When the Fm3̄m BaO (100)/Fm3̄m CaF₂ (110) heterojunction, fit 2 is calculated with r2SCAN+rVV10 with HSE06 band edges, the valence-band edge of BaO above that of CaF₂ is 4.28 eV and the conduction-band edge of BaO above that of CaF₂ is -1.99 eV.
When Immm Nb3B4(001) on Ibam SiS2(110) is calculated with r2SCAN+rVV10 (remark: this method failed a lab check: work of separation), the interfacial work of separation is 1.87 J/m².